tetragonal MoCu₃ (P4/mmm)
functional: HSE06 hybrid DFT
calculated VBM–CBM gap: 0.00 eV

In4As2PSb (I-4)
functional: AM05
enthalpy of formation: -0.17 eV atom⁻¹

monoclinic CoPdZn₁₀ (C2/m)
functional: r2SCAN meta-GGA
⟨dNN⟩ (Co site, 12-fold coordination): 2.634 Å

tetragonal IrPtRu₂Ni₄Si₄ (I4mm)
functional: GGA-PBEsol
magnetic moment: 0.03 Bohr magnetons per atom

tetragonal Ta₂CrIr (P4/mmm), at 16 GPa
functional: DFT-LDA
D(E) averaged from about 0.2 eV below to about 0.2 eV above EF: 0.577 states/eV per atom
⟨vF⟩: 4.234 10⁵ m/s

trigonal MgBe₅S₂Te₄ (P3m1), +1.5% uniaxial strain along [0001]
functional: GGA-PBEsol
frequency of the lowest Γ-point optical mode (negative values denote imaginary frequencies): 29.70 cm^-1

rock-salt BaO (Fm-3m), +2.4% uniaxial strain along [001]
functional: rev-vdW-DF2
mean atomic volume: 22.3 Å3/atom

tetragonal Ba₂GeO₄ (I4/mmm)
functional: r2SCAN meta-GGA
frequency of the lowest Γ-point optical mode (negative values denote imaginary frequencies): 104.2 cm^-1
Tr(κL)/3 at 300 K: 5.270 W/m-K
κL (⊥ c, 300 K): 6.061 W/m-K
mean κ_lat of the monoisotopic crystal at T = 300 K: 5.286 W/m-K